Simulation summary

rhombohedral KDyS<sub>2</sub> (space group No. 166) by r2SCAN+rVV10 and r2SCAN → strongest infrared line 185 cm-1, strongest infrared line's intensity 1098 km/mol, total infrared intensity 1398 km/mol, highest polar longitudinal frequency 304 cm-1
triclinic CdV<sub>2</sub>(P<sub>2</sub>O<sub>7</sub>)<sub>2</sub> (space group No. 2) by r2SCAN+U and HSE06 → strongest infrared line 1057 cm-1, strongest infrared line's intensity 2961 km/mol, total infrared intensity 19963 km/mol, highest polar longitudinal frequency 1311 cm-1
orthorhombic silver metasilicate (Ag<sub>2</sub>SiO<sub>3</sub>) (space group No. 19) by r²SCAN → strongest infrared line 936 cm-1, strongest infrared line's intensity 500 km/mol, total infrared intensity 3316 km/mol, highest polar longitudinal frequency 1032 cm-1
monoclinic Ba<sub>2</sub>Ag<sub>2</sub>SeS<sub>2</sub> (space group No. 12) by r2SCAN+rVV10 and r2SCAN → strongest infrared line 144 cm-1, strongest infrared line's intensity 491 km/mol, total infrared intensity 1761 km/mol, highest polar longitudinal frequency 277 cm-1
orthorhombic lanthanum(III) selenite (La<sub>2</sub>(SeO<sub>3</sub>)<sub>3</sub>) (space group No. 62) by r²SCAN → strongest infrared line 668 cm-1, strongest infrared line's intensity 1515 km/mol, total infrared intensity 8270 km/mol, highest polar longitudinal frequency 862 cm-1
monoclinic BaSn<sub>2</sub>S<sub>3</sub> (space group No. 11) by r2SCAN+rVV10 and r2SCAN → strongest infrared line 165 cm-1, strongest infrared line's intensity 471 km/mol, total infrared intensity 2999 km/mol, highest polar longitudinal frequency 333 cm-1
monoclinic iron orthotantalate (FeTaO<sub>4</sub>) (space group No. 13) by r2SCAN+U and HSE06 → strongest infrared line 452 cm-1, strongest infrared line's intensity 1561 km/mol, total infrared intensity 8401 km/mol, highest polar longitudinal frequency 828 cm-1
monoclinic Ag<sub>3</sub>ZnF<sub>6</sub> (space group No. 14) by r2SCAN and HSE06 → strongest infrared line 398 cm-1, strongest infrared line's intensity 359 km/mol, total infrared intensity 2118 km/mol, highest polar longitudinal frequency 476 cm-1
orthorhombic antiperovskite Ba<sub>3</sub>SiO by r2SCAN+rVV10 and r2SCAN → strongest infrared line 131 cm-1, strongest infrared line's intensity 838 km/mol, total infrared intensity 4185 km/mol, highest polar longitudinal frequency 308 cm-1
monoclinic Ba<sub>3</sub>Al<sub>10</sub>GeO<sub>20</sub> (space group No. 12) by r²SCAN → strongest infrared line 626 cm-1, strongest infrared line's intensity 2505 km/mol, total infrared intensity 23162 km/mol, highest polar longitudinal frequency 990 cm-1
monoclinic MnSb<sub>2</sub>N<sub>4</sub>H<sub>8</sub>S<sub>4</sub> (space group No. 15) by r2SCAN+rVV10 and PBEsol+U → strongest infrared line 3421 cm-1, strongest infrared line's intensity 1235 km/mol, total infrared intensity 7946 km/mol, highest polar longitudinal frequency 3427 cm-1
orthorhombic HgBeS<sub>2</sub> (space group No. 31) by r²SCAN → strongest infrared line 529 cm-1, strongest infrared line's intensity 662 km/mol, total infrared intensity 2159 km/mol, highest polar longitudinal frequency 590 cm-1